DFT results

At the ωB97M-V//ωB97X-D3(BJ) level, the gas-phase dissociative ionization e⁻ + WOCl4(OMe2) → WOCl4⁺ + Me2O + 2 e⁻ (remark: not checked against measurements) shows a thermodynamic energy threshold E_thr at 0 K of 11.14 eV.

According to ωB97M-V//ωB97X-D3(BJ), the gas-phase dissociative electron attachment e⁻ + GaMe2(NMe2) → GaMe2⁻ + NMe2 (remark: not checked against measurements) has a thermodynamic energy threshold E_thr at 0 K of 2.42 eV.

According to B2GP-PLYP-D3(BJ)//ωB97X-D3(BJ), the F⁻ + ScCl2⁺ ion-pair channel of gas-phase ScFCl2 under electron impact (remark: not checked against measurements) has a thermodynamic energy threshold E_thr at 0 K of 10.54 eV.

At the B2GP-PLYP-D3(BJ)//ωB97X-D3(BJ) level, the dissociative (e,2e) ionization of gas-phase SbCl3(NH3) to NH3⁺ and neutral SbCl3 (remark: not checked against measurements) shows a thermodynamic energy threshold E_thr at 0 K of 10.46 eV.

According to ωB97M-V//ωB97X-D3(BJ), the gas-phase ion-pair formation e⁻ + HfCp2(NH2)2 → HfCp2(NH2)⁺ + NH2⁻ + e⁻ (remark: not checked against measurements) has a thermodynamic energy threshold E_thr at 0 K of 8.35 eV.

At the ωB97M-V//ωB97X-D3(BJ) level, the gas-phase ion-pair formation e⁻ + NMe3 → CH2NMe2⁺ + H⁻ + e⁻ (parent molecule: trimethylamine) (remark: not checked against measurements) shows a thermodynamic energy threshold E_thr at 0 K of 8.61 eV.

According to r²SCAN-D4//ωB97X-D3(BJ), the gas-phase dissociative ionization e⁻ + AlMe(OMe)2 → Al(OMe)2⁺ + CH3 + 2 e⁻ (remark: not checked against measurements) has a thermodynamic energy threshold E_thr at 0 K of 10.30 eV.

At the PBE0-D3(BJ)//ωB97X-D3(BJ) level, the gas-phase ion-pair formation e⁻ + Si(OH)(OtBu)2 → Si(OtBu)2⁺ + OH⁻ + e⁻ (remark: not checked against measurements) shows a thermodynamic energy threshold E_thr at 0 K of 9.61 eV.